compound & symmetry & system & method & result \\
\hline
Zr-Ti-Rh compound Zr₂TiRh & No. 123 & - & PBEsol+SOC & density of electronic states g(E) within roughly 0.2 eV on either side of the Fermi level 1.343 states/eV per atom \\
Ge₃Pb₃C₂ & No. 8 & - & HSE03+SOC & density of electronic states g(E) within roughly 0.2 eV on either side of the Fermi level 0.208 states/eV per atom \\
SnV3C2Ge2 & Pmm2 & - & PBEsol+SOC & density of electronic states g(E) within roughly 0.2 eV on either side of the Fermi level 0.827 states/eV per atom; highest spin moment of any atom 1.027 μ_B; largest single-atom μ_orb (magnitude) 0.020 μ_B \\
Mg₆Al₂N (magnesium aluminum nitride) & No. 225 & in the unit cell of Mg₆In₂N & DFT (PBEsol) & density of electronic states g(E) within roughly 0.2 eV on either side of the Fermi level 0.458 states/eV per atom \\
Fe-Co-Ir compound Fe₂CoIr₆ & No. 162 & - & DFT (r2SCAN) & density of electronic states g(E) within roughly 0.2 eV on either side of the Fermi level 0.772 states/eV per atom; DOS spin polarization near EF -2.01 %; highest spin moment of any atom 3.123 μ_B \\
SnSi₂ (tin silicide) & No. 74 & P = 0.5 GPa & optB86b-vdW & density of electronic states g(E) within roughly 0.2 eV on either side of the Fermi level 0.112 states/eV per atom \\
Ba₂SiGe & No. 38 & - & DFT (r2SCAN) & density of electronic states g(E) within roughly 0.2 eV on either side of the Fermi level 0.247 states/eV per atom; Drude ħω_p (rms average over x, y and z) 1.592 eV; orientation-averaged ρλ product 82.39 10⁻¹⁶ Ω m² \\
HfV2SiC4 & P3m1 & on the lattice of HfCr2SiC4 & DFT (r2SCAN) & density of electronic states g(E) within roughly 0.2 eV on either side of the Fermi level 0.516 states/eV per atom \\
Hf-Ta-W-Mo compound HfTaWMo & No. 47 & in the unit cell of TiTaWMo & DFT (r2SCAN) & density of electronic states g(E) within roughly 0.2 eV on either side of the Fermi level 1.077 states/eV per atom; Fermi-surface average of vF 5.676 10⁵ m/s; Drude ħω_p (rms average over x, y and z) 8.689 eV; orientation-averaged ρλ product 4.654 10⁻¹⁶ Ω m² \\
MgHfAs₂ (magnesium hafnium arsenide) & No. 166 & - & r²SCAN+SOC & density of electronic states g(E) within roughly 0.2 eV on either side of the Fermi level 0.141 states/eV per atom \\
YTiAl & P4/nmm & - & DFT (r2SCAN) & density of electronic states g(E) within roughly 0.2 eV on either side of the Fermi level 1.074 states/eV per atom; Drude ħω_p (rms average over x, y and z) 2.575 eV; unscreened plasma energy in the basal plane 2.644 eV; bare c-axis plasma frequency ωp,c 2.430 eV; orientation-averaged ρλ product 18.75 10⁻¹⁶ Ω m²; product of resistivity and electron mean free path in the ab plane 18.04 10⁻¹⁶ Ω m² \\
Ta-Nb-Au compound TaNbAu & No. 129 & - & hybrid DFT (HSE06) & density of electronic states g(E) within roughly 0.2 eV on either side of the Fermi level 0.532 states/eV per atom \\